Simulation summary

| crystal | symmetry | system | functional | remark | result |
|---|---|---|---|---|---|
| an O vacancy near the interface of SiO2 on GaN(1-100) | - | 5.4 Å into the amorphous SiO2 from interface 2, at a site bonded to 2 Si | HISS | one site in one model; the same calculation in HSE06 missed its lab check | ε(+2/0) − E_VBM, GaN 1.01 eV |
| rhenium (Re) | P6_3/mmc | vacancy-mediated Ti diffusion, on the Re sublattice, in a pair with one Re vacancy | optB86b-vdW on r²SCAN geometries | not checked against measurements | migration energy for three-dimensional diffusion 1.62 eV; energy of the highest solute–vacancy exchange transition state above the lowest-energy solute–vacancy pair 0.30 eV; solute–vacancy binding energy (positive = attractive) 0.19 eV |